Simulation summary

Task: estimate the RPBE on r2SCAN geometries result for K on W's site in amorphous W36Si14N50 (mean over sites) (remark: not checked against measurements; a learned potential made the glass; the glass settled further at some sites; only 1 site gave a value; sites were chosen for an easy hop of the host's atom).
Answer: E$_{m}$ into a neighbouring V_W 0.33 eV

Q: What does r2SCAN give for Sb substituting for W in amorphous W$_{39}$Si$_{23}$N$_{38}$ (sample mean, one value per site) (remark: not checked against measurements; a learned potential made the glass; some hops end in hardly any well; sites were chosen for an easy hop of the host's atom)?
A: The E$_{m}$ into a neighbouring V_W is 1.56 eV.